Computed values

crystal	space group	case	method	remark	result	expt.
Nb6AlSiC4	P-6m2	Zn substituting for Al, 1 in 4	GGA-PBE	-	density of electronic states g(E) within roughly 0.4 eV on either side of the Fermi level 0.374 states/eV per atom	-
CdAsSe3	#148	-	rVV10	-	enthalpy of formation -0.2 eV/atom	-
lanthanum yttrium oxide(010)	#11	7.5 Å film	WC	-	electron affinity (EA) 0.7 eV	-
zincblende aluminum phosphide(110)	-	15.5 Å film	HSE06@PBE	-	electron affinity (EA) 4.3 eV	-
Pd2Zn3Ca	#65	-	GGA-PBE	-	mass per unit volume 6.955 g/cc; average nearest-neighbor distance ⟨dNN⟩ 2.674 angstrom; a 5.629 angstrom; b 9.155 angstrom; length of lattice vector c 4.161 angstrom; average distance d_avg from Pd to the 6 nearest atoms 2.642 angstrom	-
Ru2LaP2(101)	#139	11.3 Å film	DFT-LDA	-	work function Φ 4.9 eV	-
ScGeBiTe4	-	neutral Bi-on-Sc antisite in a sheet, 28-atom cell	r2SCAN meta-GGA	doubtful	IP 5.9 eV	-
CuPt-type Ga2AsSb	-	germanium atom occupying an arsenic lattice site, 1 in 7	GGA-PBEsol	-	a 4.152 angstrom; length of lattice vector c 20.56 angstrom; doped-site bond distance d_avg, averaged over the 4 nearest neighbours 2.452 angstrom; change in average atomic volume -0.288 %	-
alpha-molybdenum trioxide	-	two-dimensional structure, 1 layer	rev-vdW-DF2	-	IP 8.7 eV	MoO3 (Pnma): ionisation energy 9.5 eV
Al3GaN4	#26	zinc atom occupying an aluminum lattice site (site 1 of 3), 1 in 12	GGA-PBE	-	a 3.155 angstrom; b 10.98 angstrom; length of lattice vector c 5.095 angstrom; doped-site bond distance d_avg, averaged over the 4 nearest neighbours 2.027 angstrom; change in average atomic volume 1.052 %	-
GaAlIn2P2As2	#42	-	GGA-PBEsol	-	cell volume per atom 24 Å³/atom	-
SnTiBa2O6	#123	-	GGA-PBEsol	-	cell volume per atom 13 Å³/atom	-
K4Br3Cl	#229	-	PET-OMat-S (machine-learned potential)	-	bulk modulus 16 GPa	-
SnSi3C2Ge2	#156	neutral vacancy on the germanium sublattice (site 1 of 2), 32-atom cell, from the pure elements	GGA-PBE	doubtful: it includes the strain energy of another functional's geometry	defect formation energy 0.5 eV	-
PdCoSi4	P4/mmm	-	GGA-PBEsol	-	density of electronic states g(E) within roughly 0.4 eV on either side of the Fermi level 0.226 states/eV per atom	-
LiNbO3-type ZnGeO3	R3c	(11-20) surface, 10.1 Å film	PBEsol+D3	doubtful: it includes the strain energy of another functional's geometry	surface energy per unit area 1.7 J m⁻²	-